Simulation summary

We ran HSE06 on a H dopant on an O site in o-HfO2 (space group Pca21) (on the 4a site with 4 Hf + 3 O neighbours at a mean 2.33 Å) (remark: this charge state isn't settled) and found that its minimum H–Hf interatomic distance in charge state -3 is 1.97 angstrom and its distance of the H atom from the lattice site, charge -3 is 1.51 angstrom.